We ran rev-vdW-DF2 on subsurface interstitial B under the stepped Mo(321) surface (1.8 B atoms/nm², most stable site up to 2.15 Å deep) (remark: this method missed its lab check on pure metals) and found that its absorption energy (B taken from gaseous BH3 minus 3/2 H2, negative if exothermic) is -0.28 eV and its energy relative to B on the surface is 1.00 eV.